Simulation summary

beta-Ga2O3 (C2/m, No. 12), (Be_Ga + S_O) complex, +3 charge state, on 6-fold gallium and 4-fold oxygen sites, symmetry slightly lowered from Cs to C1 by RPBE at r2SCAN's lattice (remark: the structure may be metastable in r2SCAN) → average S–O bond length over 2 bonds to the defect S 1.595 Å, d_min(Be–O) at the defect 1.579 Å